Computed values

Task: estimate the PBEsol+DMFT result for Ni2Se3 (No. 166) (at the lattice parameters of Pd2Se3).
Answer: calculated band gap 0.0 eV

Task: estimate the r2SCAN meta-GGA result for Ti3Ni4 (No. 139) (at the lattice parameters of Ti3Pd4).
Answer: calculated band gap 0.0 eV